| compound | system | method | remark | IR intensity gain per cell, expressed as a single line of equal peak height [km/mol] |
|---|---|---|---|---|
| Q³ α-cristobalite SiO2(101) surface (4.9 SiOH nm⁻²) | gain peak (mostly the bend of OH bonded to Hf and Si) in the infrared difference spectrum (after less before, reacting groups only, field normal to the surface, 20 cm-1 line width) of the step In-O-H* + HfCl4 → In-O-HfCl3* + HCl (earlier: InMe3 binds at O-H and loses Me as CH4, then H2O replaces the grafted group's Me with OH, releasing CH4 (twice)), 1.6 nm² surface cell | r2SCAN+rVV10 | not checked against measurements; the product may have lower forms | 160 |
| pristine α-Al2O3(0001) | gain peak (mostly the antisymmetric deformation of CH3 bonded to N; the lower in wavenumber of 2 such) in the infrared difference spectrum (after less before, reacting groups only, field normal to the surface, 20 cm-1 line width) of the step SiMe2(NMe2)2 → SiMe2(NMe2)* + NMe2*, 1.4 nm² surface cell | r2SCAN+rVV10 | not checked against measurements; other bonds also changed, which the equation doesn't show; the product may have lower forms | 5.7 |
| H-terminated Si(110) (apart from the reaction site) | gain peak (mostly the Ge-H stretch of GeH3 bonded to Si; the higher in wavenumber of 2 such) in the infrared difference spectrum (after less before, reacting groups only, field normal to the surface, 20 cm-1 line width) of the step Ge2H6(g) → GeH3* + GeH3* (at two top atoms that face each other across a trough (bare Si and bare Si)), 1.3 nm² surface cell | r2SCAN+rVV10 | not checked against measurements; the product may have lower forms | 16 |